Simulation summary

The (110) surface of GaRu₄Y₅ in P4/mmm, No. 123 (9.6 Å film) was studied in DFT-r2SCAN, where its work function equals 3.57 eV.
Ni₄AuZr in F4̄3m, No. 216 was studied in EAM (force field), where its shear modulus (VRH average) equals 58.15 GPa, its Hill-averaged Young's modulus equals 156.3 GPa, its C11 equals 227.0 GPa, its C12 equals 136.9 GPa, its C44 equals 68.97 GPa and its highest Gamma-point phonon wavenumber of the calculated cell equals 380.1 1/cm.